gas-phase ligand transfer Ti(CH3CH(CH3)O)4 + BH3 -> TiH(CH3CH(CH3)O)3 + BH2OCH(CH3)2 by r²SCAN-D4//ωB97X-D3(BJ) (remark: not checked against measurements) -> reaction enthalpy at 298 K -1.0 kJ/mol
protonolysis reaction Ta(OH)I4(g) + H2O(g) → Ta(OH)2I3(g) + HI(g) by PW6B95-D3(BJ)//ωB97X-D3(BJ) (remark: the same calculation in ωB97M-V missed its lab check on transition metals' reaction enthalpies) -> reaction enthalpy at 298 K -19.0 kJ/mol